Formula & Symmetry & System & Method & Remark & Surface energy [J/m²] \\
\hline
Sc6PtSe2 & P-62m & (10-10) surface, 12.9 Å film & r²SCAN+SOC & doubtful: it includes the strain energy of another functional's geometry & 0.70 \\
AgBi2F8 & C2/m & (110) surface, 10.5 Å film & GAM & doubtful: it includes the strain energy of another functional's geometry & 0.24 \\